First-principles data

DFT (PBEsol) predicts that InPd4Pt2 (C2/m, No. 12) has a lowest optical phonon frequency at Γ (imaginary shown as negative) of 90.71 cm-1. PET-MAD-S 1.6 (machine-learned potential) gives a neutral molybdenum vacancy (site 1 of 2) in MoSiC2 (R3m, No. 160) (32-atom cell, chemical potentials of the pure elements) a formation energy E_f of 3.02 eV. SevenNet-l3i5 (machine-learned potential) predicts that a neutral yttrium vacancy (site 1 of 2) in Y2Cu2GeSn (P3m1, No. 156) (24-atom cell, chemical potentials of the pure elements) has a formation energy E_f of 2.96 eV. HSE06 hybrid DFT predicts that a (110)-oriented surface of CaSr3S4 (P4/mmm, No. 123) (8.8 Å thick) has a computed direct band gap of 3.577 eV. r2SCAN meta-GGA predicts that NiAuSnBi (P3m1) has an enthalpy of formation of -0.08 eV/atom. MACE-MPA-0 (machine-learned potential) predicts that AgRh2Si (P4/mmm, No. 123) has a Voigt–Reuss–Hill shear modulus of 57.58 GPa, an E_Hill of 153.0 GPa, an elastic stiffness constant C11 of 276.9 GPa, an elastic stiffness constant C12 of 107.9 GPa, an elastic stiffness constant C13 of 109.3 GPa and an elastic stiffness constant C33 of 171.8 GPa. DFT-LDA predicts that a (0001)-oriented surface of ZnLi2Si (P63/mmc, No. 194) (12.2 Å thick) has a DOS near EF (about ±0.2 eV) of 0.089 states/eV per atom. DFT (PBEsol) gives the (110) surface of Hf2FeIn (P4/mmm) (10.7 Å film) a workfunction of 4.19 eV.